Simulation summary

rev-vdW-DF2 gives Al(N(CH3)2)I* → Al(N(CH3)2)* + I* on Al-terminated Al3Ti(110) (remark: this method missed its lab check) a forward barrier E_a,fwd, referenced to the adsorbed reactant of 1.01 eV. LC-ωPBE-D3(BJ)/SMD//B3LYP-D4 predicts that the reaction Si(CH3)(OSiH3)3 + H2O2 → Si(OCH3)(OSiH3)3 + H2O in aqueous solution (undissociated molecules at 1 mol/L in pure water, no explicit solvent) (remark: checked against only a few measurements) has a Gibbs free energy of reaction at 25 °C of -321.5 kJ mol⁻¹. rev-vdW-DF2 gives the Langmuir–Hinshelwood reaction between Al(CH3CH(CH2)CH3)2* and RhF6* yielding Al(CH3CH(CH2)CH3)2F* and RhF5* on the Al/Rh-terminated RhAl(110) slab (remark: this method puts whole depositions too far uphill) a reaction energy with each species adsorbed separately of -3.92 eV. ωB97M-V//ωB97X-D3(BJ) predicts that the reaction CoF(NH2)(g) + e⁻ → Co(NH2)⁻(g) + F(g) (remark: not checked against measurements) has a thermodynamic threshold (T = 0 K) of 4.47 eV. rev-vdW-DF2 on r2SCAN+rVV10 geometries predicts that Ru adatom on free-standing 1L 1H-WS2 with one top-face S atom exchanged for O (remark: not checked against measurements; assumes that the spin changes freely) has a through-layer migration barrier for an atom landing on the upper face, relative to its landing site of 3.22 eV and a penetration barrier from below, relative to the landing site of 3.62 eV. a collision-limit estimate on r2SCAN-D4//PBE0-D3(BJ) predicts that the gas-phase reaction W(OtBu)5 → W(OtBu)4 + OtBu (remark: not checked against measurements) has an upper-limit estimate of log10(k_∞ / s⁻¹) at T = 200 °C of -9.1, an upper-limit estimate of log10(k_∞ / s⁻¹) at T = 300 °C of -3.8 and an upper-limit estimate of log10(k_∞ / s⁻¹) at T = 400 °C of -0.1. transition-state theory on optB88-vdW//r2SCAN+rVV10 predicts that trichloro(propyl)silane adsorbed on amorphous Al2O3 with 7.2 OH per nm² (1.11 nm² cell) (remark: not checked against measurements; includes a surface proton's move; one patch of a glass that a learned potential made; the slab has a lower form) has an Arrhenius E_a for molecular desorption at 250 °C of 0.77 eV, a log10 of the molecular desorption rate constant in s⁻¹ at 150 °C of 9.4, a log10 of the molecular desorption rate constant in s⁻¹ at 250 °C of 11.2 and a log10 of the molecular desorption rate constant in s⁻¹ at 350 °C of 12.4. PBEsol predicts that copper atoms randomly occupying aluminum lattice sites in intermetallic CuAl (space group C2/m) (3.0 per 100 lattice sites, or 6% of the Al sites) has a typical d_NN(Al–Al) of 2.86 Å, a typical nearest-neighbor distance from Al to Cu of 2.44 Å and a typical d_NN(Cu–Cu) of 2.53 Å. LDA predicts that rutile TiO2 ((110) film strained 25% of the way to the lattice of RuO2, space group Cmmm, the ideal rutile cell's axes a ≤ b) (remark: the same calculation in PBEsol on the r2SCAN+rVV10 structure missed its lab check) has a high-frequency dielectric constant along a of 7.56, a relative permittivity at optical frequencies for E ∥ b of 7.56 and an ε^∞_cc of 8.89. r2SCAN (VASP) predicts that oxygen interstitial at an intrinsic-type stacking fault with (111) fault plane in Ge (space group Fd-3m) (charge 0) (remark: not checked against measurements) has an E_seg at the most favorable fault site, negative for attraction to the fault of -0.103 eV. ωB97X-D3(BJ) predicts that gaseous ZnH2 (name: zinc dihydride) has a harmonic vibrational frequency of mode 1 of 4 (ascending order) of 656 1/cm, a harmonic vibrational frequency of mode 2 of 4 (ascending order) of 656 1/cm, a harmonic vibrational frequency of mode 3 of 4 (ascending order) of 1921 1/cm and a harmonic vibrational frequency of mode 4 of 4 (ascending order) of 1934 1/cm. rev-vdW-DF2 gives Ru(Me-amd)2(CO)2 adsorbed on Ru(0001) precovered with 10.1 H per nm² (1.59 nm² cell, Me-amd: N,N'-dimethylacetamidinate) (remark: the search may have missed a lower arrangement of the layer) a d(C–C) in the adsorbate of 1.50 Å, a maximum Ru–C bond distance in the adsorbate of 2.04 Å and a length of the C–O bond in the adsorbed state of 1.26 Å. a collision-limit estimate on ωB97M-V//PBE0-D3(BJ) gives the gas-phase reaction WO2(OMe)2 → WO2(OMe) + OMe (remark: not checked against measurements) an upper-limit estimate of log10(k_∞ / s⁻¹) at T = 200 °C of -28.5, an upper-limit estimate of log10(k_∞ / s⁻¹) at T = 300 °C of -20.2 and an upper-limit estimate of log10(k_∞ / s⁻¹) at T = 400 °C of -14.3. r2SCAN predicts that one B atom captured by the Ti monovacancy in titanium carbide (TiC) (space group Fm-3m) (B next to 4 C, host C displaced off the lattice sites) (remark: rough, from a coarse k-mesh) has a V_rel of -1.1 Å^3. PBE0-D3(BJ)/SMD//B3LYP-D4 gives the aqueous cleavage of the Si-O bond of Si(OSiH3)(OH)2-OH (a cluster model of SiO2) by F⁻ (3 further explicit waters, etchant at 1 mol/L, associative path) (remark: this method missed its lab check) an overall free-energy barrier ΔG‡ (25 °C, largest climb from the reactants or any earlier minimum) of 77.2 kJ mol⁻¹ and a log₁₀(k_TST/s⁻¹) per bond (25 °C, [etchant] = 1 M) of -0.7. optB88-vdW//rev-vdW-DF2 predicts that CH3NCH2* on Si/Ti-terminated Ti5Si3(0001) (remark: the same calculation in rev-vdW-DF2 missed its lab check; the program warned about an electronic state) has an E_ads (negative if bound) of -2.79 eV and an E_f [CH4(g)/NH3(g)/H2(g) reference] of 0.26 eV. ωB97M-V//r2SCAN+rVV10 predicts that the reaction GaI* + 2 F* → Ga vacancy + GaF2I(g) at a top Ga atom (originally bonded to 3 F and 2 O) on surface-fluorinated β-Ga2O3(010), 11.6 F nm⁻² (1.37 nm² cell) (remark: not checked against measurements; the surface is metastable, as it has a lower form) has an energy required for desorption of the etch product of 4.98 eV. HSE06 on r2SCAN geometries predicts that a Zn atom (neighbours O at 1.90, 1.94, 2.02 and 2.04 Å; nearest metal Ga at 2.88 Å; 4.12 Å from the defect) at interstitial H (charge 0; as H on metal; nearest metals Zn at 1.7 Å, In at 2.3 Å, Zn at 2.5 Å, Ga at 2.6 Å and Ga at 3.2 Å) in a-InGaZnO (In:Ga:Zn = 1:3:6) (remark: a learned potential made the glass; the structure isn't a minimum in HSE06; the isotropic part lacks core polarization; this form is never the stable one in HSE06) has an A_iso(⁶⁷Zn) of 3.5 MHz, a principal ⁶⁷Zn HFCC (smallest in magnitude) of 0.1 MHz, a ⁶⁷Zn hyperfine principal value (intermediate in magnitude) of 2.1 MHz and a zinc-67 principal hyperfine parameter A of largest magnitude of 8.3 MHz. binary-encounter-Bethe (BEB) theory on Hartree-Fock orbitals with an ωB97M-V threshold predicts that gaseous RuClBr (name: bromochlororuthenium) (remark: not checked against measurements; Hartree-Fock's electronic state may differ from DFT's) has an electron-impact TICS at 12 eV of 0.398 Å², an electron-impact TICS at 15 eV of 2.14 Å², an electron-impact TICS at 20 eV of 5.02 Å², an electron-impact TICS at 30 eV of 8.58 Å², an electron-impact TICS at 50 eV of 11.2 Å² and an electron-impact TICS at 70 eV of 11.6 Å². HSE06-D3(BJ)//r2SCAN+rVV10 gives the reaction Sn (second layer) + Si (top layer) → Sn (top layer) + Si (second layer) (direct exchange between the top two layers; the two bonded atoms swap places directly, with no adatom or vacancy to help) on Cl/Si(001)-(2×1) with ε∥ = +3.0% (2.51 nm² cell) (remark: not checked against measurements) a reaction energy (ΔE_rxn) of 0.13 eV. ωB97M-V/C-PCM//B3LYP-D4 gives the aqueous cleavage of the Si-O bond of SiF3-OB(OH)3⁻ (a cluster model of borosilicate glass) by water (helped by H3PO4) (3 further explicit waters, etchant at 1 mol/L, an alternative to the lowest path found, associative path) (remark: this method missed its lab check; rough, as a constrained structure stands in for a saddle) an overall free-energy barrier ΔG‡ (25 °C, largest climb from the reactants or any earlier minimum) of 38.9 kJ mol⁻¹. r2SCAN predicts that a Ga atom (bonded to 4 O; to 5 O without the defect; 3.95 Å from the defect) at an O vacancy holding one H (charge -1; as H on metal; the missing O was bonded to 2 In and 2 Ga; nearest metals Ga at 1.9 Å, Ga at 2.4 Å, In at 2.5 Å, In at 2.6 Å and In at 2.7 Å) in amorphous InGaO_x (In/Ga = 1/2) (remark: not checked against measurements; a learned potential made the glass; metals trap two of the electrons, and in HSE06 such forms are almost never as stable as charge +1; without the cell's charged background, about 0.2 eV higher per unit of positive charge; with the core hole its sign may differ) has a ΔE_B(Ga 1s, initial state) with respect to the pristine-film Ga average of -0.01 eV and an initial-state Ga 1s core-level shift (CLS) from the same atom's binding energy in the pristine structure of 0.46 eV. optB88-vdW//r2SCAN+rVV10 predicts that the reaction Ta(NMe2)5 → C10H29N5Ta* + H* (by C-H scission; Ta(NMe2)5 = pentakis(dimethylamido)tantalum) at a full inhibitor layer of acetylacetone (enol) (bound by Hacac → C5H7O2* + ½ H2; 2.7 per nm²) on bare Cu(111) (1.48 nm² cell) (remark: not checked against measurements; an unconfirmed saddle; the inhibitors move aside, over an unknown barrier) has a transition-state energy relative to the separated reactants of 0.53 eV, a barrier height measured from the adsorbed state of 1.41 eV and a ΔE_TS, inhibited minus uninhibited surface, each at its best site of 1.12 eV. HSE06 ΔSCF on r2SCAN+rVV10 geometries predicts that a C atom (in C2H4O; bonded to 3 H and C) of reacted MeCHO (turned into C3H7O (with CH3 from the slab, on Si)) on α-cristobalite SiO2(101) with 2.4 OSiMe3 and 2.4 OH per nm² (coverage 0.61 per nm²) (remark: not checked against measurements; one of several forms of this termination; other products may be lower) has a core-level C 1s binding-energy shift (relative to C bonded to 3 H and C in gaseous MeCHO) of -1.55 eV. LC-ωPBE-D3(BJ)/SMD//B3LYP-D4 gives the aqueous cleavage of the Si-N bond of SiH2(NH2)-NHSiH3 (a cluster model of hydrogen-rich nitride or polysilazane) by water (3 further explicit waters, in pure water, associative path) (remark: this method missed its lab check; in ωB97M-V/SMD it lies below a neighboring minimum, so is no barrier from that side) a Gibbs free energy change at 25 °C from the isolated reactants to the third transition state (transfer of hydrogen) of 16.1 kJ mol⁻¹. B2GP-PLYP-D3(BJ)//ωB97X-D3(BJ) predicts that the gas-phase electron-impact dissociative ionization e + VOCl2 → VOCl⁺ + Cl + 2e (remark: not checked against measurements) has a thermodynamic threshold (T = 0 K) of 12.82 eV. scalar-relativistic CCSD(T) predicts that the isolated neutral N–Ca diatomic system (lowest electronic state found, relative to the separate atoms) (remark: not checked against measurements) has an interaction potential at an internuclear distance of 0.1 Å of 10343.9 eV, an interaction potential at an internuclear distance of 0.125 Å of 7268.1 eV, an interaction potential at an internuclear distance of 0.15 Å of 5367.6 eV, an interaction potential at an internuclear distance of 0.2 Å of 3178.2 eV, an interaction potential at an internuclear distance of 0.25 Å of 2003.2 eV and an interaction potential at an internuclear distance of 0.3 Å of 1327.7 eV. HSE06 on r2SCAN geometries predicts that an O atom (bonded to 1 In, 1 Ga and 1 Zn at 1.83 to 2.13 Å) in a-InGaZnO (In:Ga:Zn = 2:2:1) (defect-free, quenched sample 5) (remark: such values missed their lab check; a learned potential made the glass) has an electric quadrupole coupling constant C_Q of the O-17 nucleus of 4.07 MHz. B2GP-PLYP-D3(BJ)//ωB97X-D3(BJ) gives the gas-phase ion-pair formation e⁻ + CH2NHMe → CH2=NH⁺ + CH3⁻ + e⁻ (parent molecule: methylaminomethyl radical) (remark: not checked against measurements) a thermodynamic threshold (T = 0 K) of 10.70 eV. r2SCAN with semicore states predicts that an O atom (bonded to 2 In and 1 Zn at 2.00 to 2.14 Å) in amorphous InZnO_x (In/Zn = 1/1) (defect-free, quenched sample 4) (remark: such values missed their lab check; a learned potential made the glass) has an electric quadrupole coupling constant C_Q of the O-17 nucleus of 4.74 MHz. ωB97M-V//ωB97X-D3(BJ) predicts that the gas-phase dissociative electron attachment e⁻ + Mg(OH)(OMe) → Mg(OMe) + OH⁻ (remark: not checked against measurements) has a thermodynamic threshold (T = 0 K) of 2.98 eV. r2SCAN on r2SCAN+rVV10 geometries predicts that an isolated slab with 6 metal-atom layers built from bulk P21/c HfO2 in the (100) orientation (with 2 HF taken up on each face per 27 Å² cell) (remark: not checked against measurements) has a specific surface energy (mean of both faces, relative to the crystal and free HF at 0 K) of -0.84 J/m^2, an E − E_ref (ref.: bulk monoclinic P21/c with isolated HF at 0 K) of -237.6 meV per cation and a ΔE_ads per HF vs. the bare slab (exothermic if negative) of -2.381 eV.